Ga3NO3 (R-3m, #166), -1% uniaxial deformation along [11-20]
functional: DFT (PBE)
energy difference ΔE with respect to the unstrained lattice: 0.918 meV/atom
stress along the uniaxial loading direction (positive for tension): -2.573 GPa

Rb4GaVF12 (P-3m1), +1.5% uniaxial strain along [0001]
functional: PET-MAD-S 1.6 (machine-learned potential)
energy difference ΔE with respect to the unstrained lattice: 0.236 meV/atom
stress along the uniaxial loading direction (positive for tension): 0.311 GPa

Sr2ZrSnO6 (I4/m, #87), ε_biax = -0.75% in the (100) plane
functional: DFT (PBEsol)
energy difference ΔE with respect to the unstrained lattice: 1.654 meV/atom
average in-plane stress (σxx + σyy)/2 (tensile > 0): -2.415 GPa

ordered ZnSe0.25Te0.75 (R3m, #160), +0.75% uniaxial deformation along [0001]
functional: PET-MAD-S 1.6 (machine-learned potential)
energy difference ΔE with respect to the unstrained lattice: 0.367 meV/atom
stress along the uniaxial loading direction (positive for tension): 0.596 GPa

Sr2FeTaO6 (P4/mmm), +0.8% uniaxial strain along [100]
functional: DFT (PBEsol)
remark: doubtful
energy difference ΔE with respect to the unstrained lattice: 0.734 meV/atom
stress along the uniaxial loading direction (positive for tension): 2.376 GPa

ordered ZnSe0.75Te0.25 (Cm, #8), +2% uniaxial deformation along [010]
functional: DFT-LDA
energy difference ΔE with respect to the unstrained lattice: 2.287 meV/atom
stress along the uniaxial loading direction (positive for tension): 1.573 GPa

As2Te3 (C2/m, #12), uniaxial strain ∥ [100]: +1.6%, transverse dimensions constant
functional: PBE+D3(BJ)
energy difference ΔE with respect to the unstrained lattice: 1.178 meV/atom
stress along the uniaxial loading direction (positive for tension): 0.829 GPa

CrOBr, 2D slab, -3% in-plane biaxial strain
functional: PET-OMat-S (machine-learned potential)
energy difference ΔE with respect to the unstrained lattice: 21.39 meV/atom
average in-plane stress σ2D (+ tensile, − compressive): -5.508 N/m

Li16TaNbP8O (R3, #146), ε_biax = +1% in the (0001) plane
functional: DFT (PBEsol)
energy difference ΔE with respect to the unstrained lattice: 0.643 meV/atom
average in-plane stress (σxx + σyy)/2 (tensile > 0): 0.838 GPa

Ti2CN (P4/mmm, #123), -1% uniaxial deformation along [100]
functional: PET-OMat-S (machine-learned potential)
energy difference ΔE with respect to the unstrained lattice: 1.352 meV/atom
stress along the uniaxial loading direction (positive for tension): -4.396 GPa

Zr2MoN3 (P-3m1, #164), -0.8% uniaxial deformation along [0001]
functional: PET-OMat-S (machine-learned potential)
energy difference ΔE with respect to the unstrained lattice: 0.592 meV/atom
stress along the uniaxial loading direction (positive for tension): -2.056 GPa

ordered Sn0.5Ge0.5 (C2/m, #12), ε_biax = +1.5% in the (010) plane
functional: GFN1-xTB (tight binding)
energy difference ΔE with respect to the unstrained lattice: 9.002 meV/atom
average in-plane stress (σxx + σyy)/2 (tensile > 0): 4.666 GPa

2H-WSe2 (P63/mmc), +0.8% uniaxial strain along [1-100]
functional: vdW-DF-cx
energy difference ΔE with respect to the unstrained lattice: 0.718 meV/atom
stress along the uniaxial loading direction (positive for tension): 1.402 GPa

Y2OTe2 (P-6m2, #187), uniaxial strain ∥ [0001]: +2%, transverse dimensions constant
functional: DFT (PBE)
energy difference ΔE with respect to the unstrained lattice: 5.429 meV/atom
stress along the uniaxial loading direction (positive for tension): 2.998 GPa

ordered Ta0.5Nb0.5P (Imm2, #44), +0.5% uniaxial deformation along [010]
functional: DFT (PBE)
energy difference ΔE with respect to the unstrained lattice: 0.312 meV/atom
stress along the uniaxial loading direction (positive for tension): 1.273 GPa

LaLuAl2O6 (R32, #155), ε_biax = +1.2% in the (0001) plane
functional: PET-MAD-S 1.6 (machine-learned potential)
energy difference ΔE with respect to the unstrained lattice: 4.321 meV/atom
average in-plane stress (σxx + σyy)/2 (tensile > 0): 5.441 GPa

Mg2SnSiN4 (I-4, #82), ε_biax = +0.75% in the (100) plane
functional: DFT (PBE)
energy difference ΔE with respect to the unstrained lattice: 0.870 meV/atom
average in-plane stress (σxx + σyy)/2 (tensile > 0): 1.560 GPa

WS2, sheet, +1% biaxial strain in its plane
functional: Stillinger-Weber (force field)
energy difference ΔE with respect to the unstrained lattice: 2.623 meV/atom
average in-plane stress σ2D (+ tensile, − compressive): 1.474 N/m

t-Se, ε_biax = -1.6% in the (10-10) plane
functional: PBEsol+D3(BJ)
energy difference ΔE with respect to the unstrained lattice: 4.033 meV/atom
average in-plane stress (σxx + σyy)/2 (tensile > 0): -1.674 GPa

Sc5AlN6 (C2/m, #12), ε_biax = +0.8% in the (001) plane
functional: PET-OMAD-S (machine-learned potential)
energy difference ΔE with respect to the unstrained lattice: 1.790 meV/atom
average in-plane stress (σxx + σyy)/2 (tensile > 0): 3.322 GPa

HfMoN2 (Imm2), -1.5% uniaxial strain along [100]
functional: PET-OMat-S (machine-learned potential)
energy difference ΔE with respect to the unstrained lattice: 2.680 meV/atom
stress along the uniaxial loading direction (positive for tension): -5.129 GPa

Mn2Co3Ni3 (P-4m2), +2% uniaxial strain along [001], other dimensions held
functional: DFT (PBE)
remark: doubtful
energy difference ΔE with respect to the unstrained lattice: 2.718 meV/atom

HfZrGe2O8 (I-4, #82), -3% uniaxial deformation along [001]
functional: DFT (PBEsol)
energy difference ΔE with respect to the unstrained lattice: 8.681 meV/atom
stress along the uniaxial loading direction (positive for tension): -8.926 GPa

Nb2CN (Pm, #6), -3% equibiaxial strain in (100), other strain components zero
functional: CHGNet 0.3.0 (machine-learned potential)
energy difference ΔE with respect to the unstrained lattice: 37.66 meV/atom
average in-plane stress (σxx + σyy)/2 (tensile > 0): -19.28 GPa

MgSiO3 (R3c, #161), uniaxial strain ∥ [1-100]: -2.4%, transverse dimensions constant
functional: DFT (PBEsol)
remark: doubtful
energy difference ΔE with respect to the unstrained lattice: 7.488 meV/atom

FeCo4Ni (P3m1, #156), +1% equibiaxial strain in (0001), other strain components zero
functional: SevenNet-0 (machine-learned potential)
energy difference ΔE with respect to the unstrained lattice: 1.982 meV/atom
average in-plane stress (σxx + σyy)/2 (tensile > 0): 2.960 GPa

ordered Hf0.5Zr0.5O2 (P-4m2, #115), [001], [110] shear strain component = +4.5%
functional: DFT (PBEsol)
energy difference ΔE with respect to the unstrained lattice: 2.128 meV/atom
shear component of the stress tensor: 1.411 GPa

CSi7 (R3, #146), ε_biax = +1.6% in the (0001) plane
functional: PET-MAD-S 1.6 (machine-learned potential)
energy difference ΔE with respect to the unstrained lattice: 5.162 meV/atom
average in-plane stress (σxx + σyy)/2 (tensile > 0): 3.192 GPa

GaAlNP (P3m1), -1% uniaxial strain along [11-20]
functional: MACE-MPA-0+D3(BJ) (machine-learned potential)
energy difference ΔE with respect to the unstrained lattice: 0.507 meV/atom
stress along the uniaxial loading direction (positive for tension): -1.055 GPa

ordered Ga0.5Al0.5Sb (Cm, #8), uniaxial strain ∥ [010]: +3%, transverse dimensions constant
functional: r2SCAN meta-GGA
energy difference ΔE with respect to the unstrained lattice: 8.038 meV/atom
stress along the uniaxial loading direction (positive for tension): 2.901 GPa

InGaPSb (Pmm2, #25), ε_biax = +2.4% in the (100) plane
functional: r2SCAN meta-GGA
energy difference ΔE with respect to the unstrained lattice: 11.68 meV/atom
average in-plane stress (σxx + σyy)/2 (tensile > 0): 2.873 GPa

AlBNP (P-6m2, #187), ε_biax = -1.6% in the (0001) plane
functional: PET-OMat-S+D3(BJ) (machine-learned potential)
energy difference ΔE with respect to the unstrained lattice: 14.57 meV/atom
average in-plane stress (σxx + σyy)/2 (tensile > 0): -10.55 GPa